Calculated properties

According to r²SCAN, Zr$_{2}$ZnC (Cmcm, no. 63) has a shear modulus of 65 GPa and a Young's modulus of 167 GPa.

According to r²SCAN, the (01-15) surface of Li2HfTeO6 (R3) has a surface energy of 1.48 J/m².